With r2SCANh, we obtain for HfTi2N4 (space group Cmcm) a density ρ of 7.67 g/cm^3 and a signed distance to the hull of all other phases (positive above) of 17 meV per atom.
Calculations on monoclinic V₅Te₄ (space group C2/m) with r2SCAN+rVV10 yield a density ρ of 6.45 g/cm^3, a signed distance to the hull of all other phases (positive above) of 32 meV per atom, a cohesion energy of 4.39 eV atom⁻¹ and a total DOS at the Fermi energy of 0.20 per eV per atom.
With r2SCAN+rVV10, we obtain for Li2ZnI4 (space group Pnma) a density ρ of 4.49 g/cm^3, a signed distance to the hull of all other phases (positive above) of 0 meV per atom and a cohesion energy of 2.60 eV atom⁻¹.
Calculations on orthorhombic Mg₇Bi₁₆LuO₄₈ (space group Fmmm) with r2SCANh yield a density ρ of 8.06 g/cm^3 and a signed distance to the hull of all other phases (positive above) of 26 meV per atom.
With DFT-PBEsol, we obtain for hexagonal GaRuU (space group P6̄2m) a density ρ of 12.95 g/cm^3, a signed distance to the hull of all other phases (positive above) of 62 meV per atom and a total DOS at the Fermi energy of 1.91 per eV per atom.
With DFT-r2SCAN, we obtain for tetragonal Mg₁₂La (space group I4/mmm) a density ρ of 2.27 g/cm^3, a signed distance to the hull of all other phases (positive above) of -2 meV per atom, a cohesion energy of 1.95 eV atom⁻¹ and a total DOS at the Fermi energy of 0.37 per eV per atom.
Calculations on cubic In₂₆PdN₂₇ (space group F4̄3m) with DFT-HSE06 yield a density ρ of 6.92 g/cm^3 and a signed distance to the hull of all other phases (positive above) of 191 meV per atom.
Calculations on Ca2MgZn (space group Fm-3m) with DFT-r2SCAN yield a density ρ of 2.56 g/cm^3, a signed distance to the hull of all other phases (positive above) of 66 meV per atom, a cohesion energy of 1.95 eV atom⁻¹ and a total DOS at the Fermi energy of 0.72 per eV per atom.
With DFT-r2SCAN, we obtain for wurtzite-stannite CdCu₂SiSe₄ a density ρ of 5.40 g/cm^3, a signed distance to the hull of all other phases (positive above) of -2 meV per atom and a cohesion energy of 3.43 eV atom⁻¹.
With r2SCAN+rVV10, we obtain for orthorhombic In₂TlI₃ (space group Cmcm) a density ρ of 6.12 g/cm^3, a signed distance to the hull of all other phases (positive above) of 4 meV per atom and a cohesion energy of 2.59 eV atom⁻¹.
Calculations on monoclinic In₂Se₅ (space group C2/m) with r2SCAN+rVV10 yield a density ρ of 5.42 g/cm^3, a signed distance to the hull of all other phases (positive above) of 55 meV per atom and a cohesion energy of 3.10 eV atom⁻¹.
Calculations on monoclinic Tc₂WP₁₂ (space group C2/c) with DFT-r2SCAN yield a density ρ of 5.39 g/cm^3, a signed distance to the hull of all other phases (positive above) of 48 meV per atom and a cohesion energy of 4.46 eV atom⁻¹.
With r2SCAN+rVV10, we obtain for orthorhombic AgTe₅ (space group Cmcm) a density ρ of 7.00 g/cm^3, a signed distance to the hull of all other phases (positive above) of 21 meV per atom, a cohesion energy of 2.59 eV atom⁻¹ and a total DOS at the Fermi energy of 0.53 per eV per atom.
With HSEsol, we obtain for triclinic Rh₈CrK₇Rb₁₆Cl₄₈ (space group P1) a density ρ of 2.78 g/cm^3 and a signed distance to the hull of all other phases (positive above) of 23 meV per atom.
With DFT-r2SCAN, we obtain for rhombohedral YInB₂O₆ (space group R3̄) a density ρ of 4.77 g/cm^3, a signed distance to the hull of all other phases (positive above) of 15 meV per atom and a cohesion energy of 6.41 eV atom⁻¹.
With DFT-r2SCAN, we obtain for monoclinic tristrontium tungstate (Sr₃WO₆) (space group P2₁/c) a density ρ of 6.11 g/cm^3, a signed distance to the hull of all other phases (positive above) of 6 meV per atom and a cohesion energy of 6.03 eV atom⁻¹.